DFT results

RbTmSnCl6 in P312 / r²SCAN+rVV10 shifted to the HSE06 gap (remark: 4f levels left out) / photon energy hν at the 1 per micron onset of direct absorption 4.88 eV / computed E_onset − Eg 0.12 eV / photon energy hν at the 10 per micron onset of direct absorption 4.91 eV / direct absorption coefficient at 589 nm 0.00 per μm / η_max of an ideal 0.5 μm thick solar cell (direct transitions only) 0.0 %
SrInSnBi in Pmmm / r²SCAN+rVV10 / density of states at the Fermi level 0.40 per eV per atom
La6IrSb2 in P-62m / r²SCAN+rVV10 / computed band gap with SOC 0.00 eV
SrMg11Ni in C2/m / r²SCAN / R(450 nm) 77 % / R(550 nm) 78 % / R(633 nm) 77 % / R(650 nm) 77 %
Sc2Mg in P-3m1 / r²SCAN / magnitude of the Mg quadrupole coupling constant 8.06 MHz / position of the highest-frequency peak in the magnesium NQR spectrum 2.42 MHz
Zr5P2S4 in R-3m / r²SCAN+rVV10 / density of states at the Fermi level 0.29 per eV per atom
TlAuSe in Imma / r²SCAN+rVV10 / volume-normalised absorption cross-section of a small spherical particle in water over 400–700 nm 7.9 μm²/μm³ / volume-normalised absorption cross-section of a small spherical particle in water over 700–1350 nm 1.9 μm²/μm³
Gd2Cu2In in P4/mbm / r²SCAN / partial DOS of Gd 5d states at EF per eV and Gd atom 0.68 / partial DOS of Gd 4f states at EF per eV and Gd atom 0.036 / partial DOS of Cu 3d states at EF per eV and Cu atom 0.072 / partial DOS of In 5s states at EF per eV and In atom 0.021 / partial DOS of In 5p states at EF per eV and In atom 0.39
HfZrC in C2/m / r²SCAN / volume 16.8 A^3/atom
Cs2BaIn2Br6 in C2/m / r²SCAN+rVV10 shifted to the HSE06 gap / photon energy hν at the 1 per micron onset of direct absorption 3.25 eV / computed E_onset − Eg 0.00 eV / photon energy hν at the 10 per micron onset of direct absorption 3.42 eV / direct absorption coefficient at 589 nm 0.00 per μm / η_max of an ideal 0.5 μm thick solar cell (direct transitions only) 2.5 %
Mg2Ir3Sn in P-3m1 / r²SCAN / colour parameter L* 77 / a* coordinate in CIELAB color space 1 / CIELAB b* 2 / C*ab 2
Nb5Mo4 in I4/mmm / r²SCAN / formation energy per atom -0.11 eV/atom
BiZrS2 in R-3m / r²SCAN / density of states at the Fermi level with spin-orbit coupling 0.45 per eV per atom
LaRh4Zn8 in I4/mmm / r²SCAN / R(450 nm) 50 % / R(550 nm) 49 % / R(633 nm) 53 % / R(650 nm) 55 %
InSnBi2 in P4/mmm / r²SCAN+rVV10 / density of states at the Fermi level with spin-orbit coupling 0.52 per eV per atom
RbLiPb2Br6 in R3 / r²SCAN+rVV10 shifted to the HSE06 gap / refractive index at 589 nm (E ⊥ c) 2.14 / index of refraction along c at a wavelength of 589 nm 2.13
EuAuIn in Pnma / r²SCAN / colour parameter L* 79 / a* coordinate in CIELAB color space -1 / CIELAB b* 3 / C*ab 3
V5Mn4Rh in P4/mmm / r²SCAN / R(450 nm) 48 % / R(550 nm) 48 % / R(633 nm) 53 % / R(650 nm) 54 %
Ba4Rh2CuZn in P-6m2 / r²SCAN+rVV10 / Bader partial charge averaged over Ba sites 0.80 e / Bader partial charge averaged over Rh sites -1.24 e / Bader partial charge averaged over Cu sites -0.46 e / Bader partial charge averaged over Zn sites -0.25 e
Cs2KGa3F12 in R-3m / r²SCAN shifted to the HSE06 gap / photon energy hν at the 1 per micron onset of direct absorption 8.26 eV / computed E_onset − Eg 0.17 eV / photon energy hν at the 10 per micron onset of direct absorption 9.06 eV / direct absorption coefficient at 589 nm 0.00 per μm / η_max of an ideal 0.5 μm thick solar cell (direct transitions only) 0.0 %
Ce(NH3)6(BH4)3 in P21212 / r²SCAN+rVV10 / magnetization 0.037 T
CaTa2Rh3 in P4/mmm / r²SCAN / magnitude of the Ta quadrupole coupling constant 629 MHz / position of the highest-frequency peak in the tantalum NQR spectrum 135 MHz
KRuRhAs2 in I-4m2 / HSE06 / computed E_gap 0.00 eV
Sr3IrN3 in P63/m / r²SCAN / mean Bader atomic volume of strontium 19.5 Å³ / mean Bader atomic volume of iridium 22.6 Å³ / mean Bader atomic volume of nitrogen 17.7 Å³
C26H22CuN8O12 in P-1 / HSE06 / computed minimum vertical gap between the valence and conduction bands 4.13 eV
NbVIr2 in P4/mmm / r²SCAN / formation energy per atom -0.58 eV/atom
LaPdF7 in P21/c / HSE06 / computed E_gap 4.32 eV
LiYP4O12 in C2/c / r²SCAN / bulk modulus B0 60 GPa
Fe3Sn2S2 in R-3m / r²SCAN / Im ε_inter at ħω = 3 eV 12 / Im ε_inter at ħω = 5 eV 8.8
Y2Cu7Al12 in P-3 / r²SCAN / partial DOS of Y 4d states at EF per eV and Y atom 0.54 / partial DOS of Cu 3d states at EF per eV and Cu atom 0.060 / partial DOS of Al 3p states at EF per eV and Al atom 0.26
W2Ir3Ga in P4/mmm / r²SCAN / volume-normalised absorption cross-section of a small spherical particle in water over 400–700 nm 9.5 μm²/μm³ / volume-normalised absorption cross-section of a small spherical particle in water over 700–1350 nm 4.5 μm²/μm³
ZrAgInGa in Pmmm / r²SCAN / 5p-projected electron count per In site in the occupied bands 2.2 / barycentre of the filled part of the In 5p band referenced to the Fermi energy -3.39 eV / 4s-projected electron count per Ga site in the occupied bands 1.2 / barycentre of the filled part of the Ga 4s band referenced to the Fermi energy -6.33 eV / 4p-projected electron count per Ga site in the occupied bands 2.3 / barycentre of the filled part of the Ga 4p band referenced to the Fermi energy -2.94 eV